When DB_As + F (As back-bonded to 2 Ga and 1 In) near the Al$_{2}$O$_{3}$/In$_{0.5}$Ga$_{0.5}$As(110) interface (0.6 Å into the In0.5Ga0.5As from interface 1, the upper (110) face of In0.5Ga0.5As against Al2O3) is calculated with DFT-HSE06 (remark: one site in one model; shallow levels aren't counted; a lower structure may be missing; the passivant doesn't stay bonded at the defect; the defect moves or rebonds away from this site), the preferred charge state in the p-type limit (Fermi level at the In$_{0.5}$Ga$_{0.5}$As VBM) is 0.00 e and the lowest-energy charge state with the Fermi level at the In$_{0.5}$Ga$_{0.5}$As CBM is -2 e.